DFT results

Within GGA-PBEsol, the (101̄0) surface plane of ScGaN₂ (scandium gallium nitride) (R3̄m) (3.6 Å slab) is found to have an ionization potential of 4.45 eV.
Within r²SCAN, B6P5N (Cm) is found to have a calculated width of the largest electronic gap close to E_F of 1.450 eV and a calculated gap between the highest occupied and lowest unoccupied levels of 1.450 eV.